Computed values

| crystal | system | method | remark | energy of adsorption, negative when adsorption is favorable [eV] |
|---|---|---|---|---|
| SiHMe3 adsorbed on Si0.5Ge0.5(100)-(2×1), with one H on each dimer atom | coverage 0.82 per nm², intact | HSE06-D3//r2SCAN+rVV10 | not checked against measurements; one random arrangement of the alloy | -0.45 |